Calculated properties

Calculations on the etch step (*Ge)GeH3 + *Ge-H → *Ge + *Ge + GeH4(g) (GeH4 leaving, with a neighbour's H; once the site has reacted with 2 H2) on H-terminated Si₀.₅Ge₀.₅(100)-(2×1) with one H per dimer atom (simulation cell of 1.22 nm²) with RPBE//r²SCAN+rVV10 (remark: r2SCAN+rVV10 missed its lab check on barriers; may include the relief of strain in an etched pit; one random arrangement of the alloy) yield a reverse barrier height measured from the adsorbed product state of 0.82 eV. With optB88-vdW//rev-vdW-DF2, we obtain for the reaction SiH3Cl* → SiH3* + Cl* on Si-terminated IrSi(011) (axes b < a < c) precovered with 2.5 CH2CHCH2 per nm² (1.57 nm² cell) (remark: the same calculation in rev-vdW-DF2 missed its lab check on clean surfaces' barriers; the saddle has no imaginary mode on a rigid slab; the layer rearranges into a higher form than its reference, and a lower one may exist; the saddle is mainly another motion than the bond's breaking; further bonds break past the saddle) a reaction barrier measured from the adsorbed reactant of 0.58 eV, a reverse Ea relative to isolated adsorbed products of 2.04 eV and an apparent activation barrier, referenced to the gas-phase reactant of 0.17 eV.